Calculated properties

Crystal & Symmetry & System & Theory & Remark & Result \\
\hline
A15 GeV$_{3}$ & Pm-3n, No. 223 & arsenic replacing germanium, dopant: As, 25% & GGA-PBEsol & doubtful & density of states within about 0.4 eV of the Fermi level 1.021 states/eV per atom \\
CsGaO$_{6}$Re$_{2}$ & P4/mmm, No. 123 & - & GGA-PBEsol & doubtful & density of states within about 0.4 eV of the Fermi level 0.509 states/eV per atom; spin polarisation near the Fermi level -5.64 %; largest spin moment on one atom 0.110 μB \\
Mn$_{3}$NiO$_{8}$Ti$_{2}$ & R-3m, No. 166 & - & GGA-PBEsol & not the ground state & density of states within about 0.4 eV of the Fermi level 0.403 states/eV per atom; spin polarisation near the Fermi level 14.26 %; largest spin moment on one atom 4.263 μB; energy of mixing from Ni2TiO4 and Mn2TiO4 in the Fd-3m structure -2 meV/atom \\
HfTe$_{4}$Ti & P-3m1, No. 164 & - & r2SCAN+rVV10 & - & density of states within about 0.4 eV of the Fermi level 0.308 states/eV per atom \\
Mn2CdSi & P4/mmm & - & GGA-PBEsol & - & density of states within about 0.4 eV of the Fermi level 0.637 states/eV per atom; spin polarisation near the Fermi level -40.73 %; largest spin moment on one atom 2.246 μB \\
titanium(II) oxide & Pm-3m, No. 221 & fluorine replacing oxygen, 1 out of 12 & GGA-PBE & - & density of states within about 0.4 eV of the Fermi level 0.592 states/eV per atom \\
C$_{2}$HfN$_{3}$Zr$_{4}$ & Cm, No. 8 & phosphorus replacing carbon (next to 2 Hf and 4 Zr), 1 out of 6 & r²SCAN & - & density of states within about 0.4 eV of the Fermi level 0.250 states/eV per atom \\
A15 GaNb$_{3}$ & - & neutral gallium-on-niobium antisite, supercell size: 32 atoms & r²SCAN & - & density of states within about 0.4 eV of the Fermi level 0.960 states/eV per atom \\